formula & system & functional & remark & mean d(M–O_4c) at the P⁻ surface [Å] & average partial charge (Bader) of O with cation coordination number 4 at the negative polar surface [e] & average bond length of OH coordinated to 1 cation on the negatively polarized surface [Å] & average Bader charge of OH coordinated to 1 cation on the negatively polarized surface [e] & mean bond distance to the cations for 2-coordinate OH on the negatively polarised face [Å] & mean Bader charge on OH bonded to 2 cations at the negative polar face [e] \\
\hline
a free-standing (101) film of 6 cation layers cut from polar orthorhombic (Pmn21) HfO2 & indexed on a 3.4 × 5.1 × 3.8 Å cell, with 2 H2O taken up on each face per 26 Å² cell, faces named by its polarization as cut & r2SCAN+rVV10 & not checked against measurements; the film left that phase as it relaxed, and what it became depends on the search & 2.17 & -1.34 & 2.04 & -0.65 & 2.10 & -0.67 \\